| crystal | symmetry | case | theory | remark | result |
|---|---|---|---|---|---|
| BiInCl6 | R-3 | - | vdW-DF-cx | doubtful | mh* (harmonic average over directions) 1.631 mₑ |
| TiPt2S2Se4 | #156 | under 1 GPa pressure | GFN1-xTB (tight binding) | doubtful: it relaxed to a cell whose proportions differ from the given one's by over 8% | DOS within ~0.2 eV of EF 1.181 states/eV per atom |
| AlAsSSe3 | #1 | - | HSE06 | - | mean atomic volume 28 Å^3/atom |
| Au2CdGeTe4 | #25 | - | vdW-DF2 | - | DOS within ~0.4 eV of EF 0.366 states/eV per atom |
| MgCd3SSe3 | #156 | (0001) in-plane biaxial strain of -4.5%, no out-of-plane cell relaxation | vdW-DF3-opt1 | - | calculated minimum vertical band gap 0.915 eV |
| Ir3Fe3Pd | #63 | - | PBEsol | - | DOS within ~0.4 eV of EF 1.167 states/eV per atom; largest single-site spin moment (m_max) 2.544 μB |
| TiNb9 | #123 | - | MACE-MPA-0 (machine-learned potential) | without LO-TO splitting | highest optical phonon frequency at Γ 211 1/cm |
| Mg3Hg5S8 | #160 | under 2 GPa pressure | HSE06 | - | lattice constant a 4.087 angstrom; c-axis lattice parameter 79.51 angstrom; D_calc 5.771 g/cm³; ⟨dNN⟩ 2.475 angstrom; minimum first-shell distance around Hg 2.524 angstrom; distance from Hg to its farthest first-shell neighbor 2.539 angstrom |